Calculated properties

At the HSE06-D3(BJ)//r2SCAN+rVV10 level, the etch step (*N)2Si(OH)2 + H2O(g) + H2O(g) → (*N)Si(OH)3 + *NH + H2O(g) (H2O breaking the Si-N back bond, with a second H2O as the proton's relay; once the site has reacted with 1 H2O; the site also has a dative bond to *NH2) on β-Si3N4(0001) with surface group densities of 6.0 nm⁻² for NH2 and 6.0 nm⁻² for NH (1.50 nm² slab model) shows a calculated gap of the thin slab with its surface states (before the step) of 4.31 eV, a highest occupied level of the slab (before the step, relative to vacuum) of -5.00 eV and a lowest unoccupied level of the slab (before the step, relative to vacuum) of -0.70 eV.
According to r2SCAN+rVV10//rev-vdW-DF2, Si(CH3)3(N(C(CH3)(NCH3))(CH3))* dissociation to Me-amd* and Si(CH3)3* on a nickel (111) surface (Me-amd: N,N'-dimethylacetamidinate) (remark: the same calculation in rev-vdW-DF2 missed its lab check) has an activation barrier from the adsorbed reactant of 1.03 eV and an energy of the transition state relative to the gas-phase reactant of -0.84 eV.